DFT results

Q: What does r²SCAN give for FeMn<sub>2</sub>V<sub>3</sub> (Cmmm)?
A: The crystallographic density D<sub>x</sub> is 6.63 g/cc, the ΔE vs. competing phases is 7 meV atom⁻¹, the cohesive energy per atom is 4.37 eV atom⁻¹ and the total DOS at the Fermi energy is 0.49 per eV per atom.

Task: estimate the r²SCAN result for In<sub>2</sub>CoY (C2/m).
Answer: crystallographic density D<sub>x</sub> 7.25 g/cc, ΔE vs. competing phases 68 meV atom⁻¹, cohesive energy per atom 3.79 eV atom⁻¹ and total DOS at the Fermi energy 0.54 per eV per atom

Task: estimate the r²SCAN+rVV10 result for Mg2HfAs (Pmm2).
Answer: crystallographic density D<sub>x</sub> 5.97 g/cc, ΔE vs. competing phases 76 meV atom⁻¹, cohesive energy per atom 3.87 eV atom⁻¹ and total DOS at the Fermi energy 0.35 per eV per atom

Task: estimate the r²SCAN+rVV10 result for SiSe4 (Iba2).
Answer: crystallographic density D<sub>x</sub> 3.92 g/cc and cohesive energy per atom 3.34 eV atom⁻¹

Task: estimate the r²SCAN result for AlCu (Pnma).
Answer: crystallographic density D<sub>x</sub> 5.65 g/cc, cohesive energy per atom 3.95 eV atom⁻¹ and total DOS at the Fermi energy 0.206 per eV per atom
In experiments on AlCu (body-centered orthorhombic), the density is 5.13 g/cm³.

Task: estimate the r²SCAN+rVV10 result for Hf<sub>2</sub>Si<sub>3</sub>Bi<sub>2</sub> (P-1).
Answer: crystallographic density D<sub>x</sub> 9.31 g/cc, ΔE vs. competing phases 89 meV atom⁻¹, cohesive energy per atom 5.12 eV atom⁻¹ and total DOS at the Fermi energy 0.35 per eV per atom

Q: What does r²SCAN give for MgMnPd2 (Pmma)?
A: The crystallographic density D<sub>x</sub> is 7.85 g/cc, the cohesive energy per atom is 3.81 eV atom⁻¹ and the total DOS at the Fermi energy is 0.308 per eV per atom.

Q: What does r²SCAN give for Cu<sub>3</sub>SrSbO<sub>5</sub> (P1)?
A: The crystallographic density D<sub>x</sub> is 6.03 g/cc, the ΔE vs. competing phases is 59 meV atom⁻¹, the cohesive energy per atom is 4.48 eV atom⁻¹ and the total DOS at the Fermi energy is 0.02 per eV per atom.

Task: estimate the r²SCAN result for ZnBe3P2N6 (P1).
Answer: crystallographic density D<sub>x</sub> 3.91 g/cc, ΔE vs. competing phases 29 meV atom⁻¹ and cohesive energy per atom 5.02 eV atom⁻¹

Task: estimate the r²SCAN+rVV10 result for Cu<sub>2</sub>Te<sub>3</sub> (P2<sub>1</sub>/m) (NM calculation).
Answer: crystallographic density D<sub>x</sub> 6.76 g/cc, cohesive energy per atom 3.18 eV atom⁻¹ and total DOS at the Fermi energy 0.257 per eV per atom

Q: What does r²SCAN+rVV10 give for CrRuO5 (P21)?
A: The crystallographic density D<sub>x</sub> is 5.28 g/cc, the ΔE vs. competing phases is 73 meV atom⁻¹ and the cohesive energy per atom is 4.96 eV atom⁻¹.

Q: What does r²SCAN+U give for NbNiYO<sub>5</sub> (Pbam)?
A: The crystallographic density D<sub>x</sub> is 5.50 g/cc and the ΔE vs. competing phases is 117 meV atom⁻¹.

Task: estimate the r²SCAN+rVV10 result for LaHfO<sub>6</sub>As (P-1) (NM calculation).
Answer: crystallographic density D<sub>x</sub> 7.11 g/cc and cohesive energy per atom 6.46 eV atom⁻¹

Q: What does r²SCAN give for TiZr<sub>2</sub>O<sub>6</sub> (P2<sub>1</sub>/c)?
A: The crystallographic density D<sub>x</sub> is 5.27 g/cc, the ΔE vs. competing phases is 20 meV atom⁻¹ and the cohesive energy per atom is 7.26 eV atom⁻¹.

Task: estimate the r²SCAN+rVV10 result for NbRhF<sub>8</sub> (C2/m).
Answer: crystallographic density D<sub>x</sub> 4.70 g/cc, ΔE vs. competing phases 187 meV atom⁻¹ and cohesive energy per atom 4.53 eV atom⁻¹

Q: What does r²SCAN give for BaCu3O4 (P4/mmm)?
A: The crystallographic density D<sub>x</sub> is 5.44 g/cc, the ΔE vs. competing phases is 27 meV atom⁻¹ and the cohesive energy per atom is 4.43 eV atom⁻¹.

Task: estimate the r²SCAN result for MoZn<sub>3</sub>O<sub>6</sub> (P1).
Answer: crystallographic density D<sub>x</sub> 5.52 g/cc, ΔE vs. competing phases 53 meV atom⁻¹ and cohesive energy per atom 4.50 eV atom⁻¹

Q: What does r²SCAN+U give for KBa2SrCrTiRu2O12 (Cmme)?
A: The crystallographic density D<sub>x</sub> is 6.06 g/cc and the ΔE vs. competing phases is 50 meV atom⁻¹.

Q: What does r²SCAN give for Co2MnO5(OH) (Pnma)?
A: The crystallographic density D<sub>x</sub> is 5.52 g/cc, the ΔE vs. competing phases is 26 meV atom⁻¹ and the cohesive energy per atom is 4.62 eV atom⁻¹.

Task: estimate the r²SCAN result for W19MoSi4 (P4mm).
Answer: crystallographic density D<sub>x</sub> 16.77 g/cc, ΔE vs. competing phases 10 meV atom⁻¹, cohesive energy per atom 7.41 eV atom⁻¹ and total DOS at the Fermi energy 0.32 per eV per atom

Q: What does r²SCAN give for Al<sub>3</sub>CuO<sub>6</sub> (P2<sub>1</sub>/c)?
A: The crystallographic density D<sub>x</sub> is 4.58 g/cc, the ΔE vs. competing phases is 28 meV atom⁻¹ and the cohesive energy per atom is 5.78 eV atom⁻¹.

Task: estimate the r²SCAN result for YVO4 (Cmc21).
Answer: crystallographic density D<sub>x</sub> 4.91 g/cc, ΔE vs. competing phases 181 meV atom⁻¹ and cohesive energy per atom 6.47 eV atom⁻¹
Measurements on YVO4 (I41/amd) find a density of 4.23 g/cm³ (single crystal, 300 K).

Q: What does r²SCAN+rVV10 give for Al<sub>2</sub>Mn<sub>5</sub>K<sub>3</sub>O<sub>14</sub> (Cm)?
A: The crystallographic density D<sub>x</sub> is 3.58 g/cc, the ΔE vs. competing phases is 14 meV atom⁻¹ and the cohesive energy per atom is 5.19 eV atom⁻¹.

Task: estimate the r²SCAN result for Ag<sub>2</sub>SiO<sub>5</sub> (I4<sub>1</sub>/a).
Answer: crystallographic density D<sub>x</sub> 5.13 g/cc, ΔE vs. competing phases 84 meV atom⁻¹ and cohesive energy per atom 4.21 eV atom⁻¹

Task: estimate the r²SCAN+rVV10 result for CuAg<sub>2</sub>PO<sub>4</sub> (P2<sub>1</sub>/c).
Answer: crystallographic density D<sub>x</sub> 6.30 g/cc, cohesive energy per atom 4.50 eV atom⁻¹ and total DOS at the Fermi energy 0.213 per eV per atom

Task: estimate the r²SCAN result for TaZrC<sub>2</sub> (P4/mmm) (NM calculation).
Answer: crystallographic density D<sub>x</sub> 10.27 g/cc, cohesive energy per atom 8.07 eV atom⁻¹ and total DOS at the Fermi energy 0.271 per eV per atom

Q: What does r²SCAN give for HfFeMnN<sub>3</sub> (C2/m)?
A: The crystallographic density D<sub>x</sub> is 8.50 g/cc, the ΔE vs. competing phases is 107 meV atom⁻¹ and the cohesive energy per atom is 5.62 eV atom⁻¹.

Q: What does r²SCAN+rVV10 give for NO<sub>2</sub>Cu<sub>2</sub>F<sub>5</sub> (C2/c)?
A: The crystallographic density D<sub>x</sub> is 3.92 g/cc, the ΔE vs. competing phases is 44 meV atom⁻¹ and the cohesive energy per atom is 3.58 eV atom⁻¹.

Task: estimate the r²SCAN+rVV10 result for Zr<sub>2</sub>CrAsSe<sub>4</sub> (C2/m).
Answer: crystallographic density D<sub>x</sub> 5.66 g/cc, ΔE vs. competing phases 54 meV atom⁻¹, cohesive energy per atom 4.92 eV atom⁻¹ and total DOS at the Fermi energy 0.06 per eV per atom

Q: What does r²SCAN give for Mn2CoPt (P4/mmm)?
A: The crystallographic density D<sub>x</sub> is 11.21 g/cc, the ΔE vs. competing phases is 70 meV atom⁻¹, the cohesive energy per atom is 4.62 eV atom⁻¹ and the total DOS at the Fermi energy is 0.47 per eV per atom.

Task: estimate the r²SCAN+rVV10 result for V<sub>2</sub>OS<sub>3</sub> (C2/m).
Answer: crystallographic density D<sub>x</sub> 3.71 g/cc, ΔE vs. competing phases 64 meV atom⁻¹, cohesive energy per atom 5.07 eV atom⁻¹ and total DOS at the Fermi energy 0.19 per eV per atom

Task: estimate the r²SCAN result for Rh6SbTe15 (R3).
Answer: crystallographic density D<sub>x</sub> 8.00 g/cc, ΔE vs. competing phases -6 meV atom⁻¹, cohesive energy per atom 3.56 eV atom⁻¹ and total DOS at the Fermi energy 0.19 per eV per atom